First-principles data

At the rev-vdW-DF2 level, H* on EtCp-precovered Ir(211) (1.6 EtCp/nm²) (1.82 nm² surface supercell) (remark: this method missed its lab check on clean surfaces; the clean surface's cell may differ in width) shows a change in adsorption energy from the clean surface (positive if weaker) of 0.00 eV.

According to rev-vdW-DF2, atomic H on Cp-precovered Ru(10-15) (1.8 Cp/nm²) (1.69 nm² surface supercell) (remark: this method missed its lab check on clean surfaces; the clean surface's cell may differ in width) has a change in adsorption energy from the clean surface (positive if weaker) of 0.00 eV.

According to rev-vdW-DF2, Cu(dmap)2 adsorbed on Al-terminated θ-CuAl2(001) precovered with 1.1 dmap per nm² (1.83 nm² cell, dmap: 1-dimethylamino-2-propoxide) (remark: this method missed its lab check on clean surfaces; the surface itself rearranges; a bond is so stretched that an adsorbate may be little more than its pieces; the clean surface was searched harder than the layer; it binds differently on the clean surface) has a change in adsorption energy from the clean surface (positive if weaker) of 0.56 eV.

According to optB88-vdW//rev-vdW-DF2, atomic H adsorbed on Si-terminated CoSi2(111) precovered with 2.7 (Cp) per nm² (1.49 nm² surface supercell) (remark: the same calculation in rev-vdW-DF2 missed its lab check on clean surfaces; the search may have missed a lower arrangement of the layer; the clean surface's cell may differ in width) has a change in adsorption energy from the clean surface (positive if weaker) of -0.01 eV.

According to RPBE//rev-vdW-DF2, CH3CHOH adsorbed on Mo(110) with a precoverage of 2.9 (CH3)3CN nm⁻² (1.75 nm² surface supercell) (remark: the same calculation in rev-vdW-DF2 missed its lab check on clean surfaces; the clean surface's cell may differ in width) has a change in adsorption energy from the clean surface (positive if weaker) of 1.00 eV.

According to r2SCAN+rVV10//rev-vdW-DF2, Rh(CH2CHCH2)3(ads) on O-precovered Rh(211) with an O areal density of 7.9 × 10^14 cm⁻² (1.78 nm² surface supercell) (remark: the same calculation in rev-vdW-DF2 missed its lab check on clean surfaces; an adsorbed state may be short-lived; it may split as it lands; the slab's lower magnetic state isn't used; it binds differently on the clean surface) has a change in adsorption energy from the clean surface (positive if weaker) of 2.46 eV.

At the r2SCAN+rVV10//rev-vdW-DF2 level, Co(CH2CHCH2)(CO)3 adsorbed on the Si-precovered (14.1 nm⁻²), Co/Si-terminated (100) surface of CoSi (1.56 nm² surface supercell) (remark: the same calculation in rev-vdW-DF2 missed its lab check on clean surfaces; the surface itself rearranges; the energy of spin polarization is rev-vdW-DF2's; an adsorbed state may be short-lived; the slab's lower magnetic state isn't used) shows a change in adsorption energy from the clean surface (positive if weaker) of 1.46 eV.

According to rev-vdW-DF2, Si3H8 on N(CH3)2-covered, Si-terminated Mo3Si(110) (N(CH3)2 coverage 3.7 nm⁻²) (1.35 nm² surface supercell) (remark: this method missed its lab check on clean surfaces; the layer rearranges into a higher form than its reference, and a lower one may exist; an adsorbate has partly split; it may split as it lands; the search may have missed a lower arrangement of the layer) has a change in adsorption energy from the clean surface (positive if weaker) of 0.64 eV.

At the rev-vdW-DF2 level, MoCl5 on Si-terminated tetragonal MoSi2(112) with 6.5 CH3 nm⁻² preadsorbed (1.24 nm² surface supercell) (remark: this method missed its lab check on clean surfaces; the surface itself rearranges; includes a transfer of charge that depends on the cell, and is probably overstated; it may split as it lands; an adsorbed state may be short-lived; the layer has a lower arrangement that the search missed; may include a further rebuilding of the surface; it binds differently on the clean surface) shows a change in adsorption energy from the clean surface (positive if weaker) of 2.21 eV.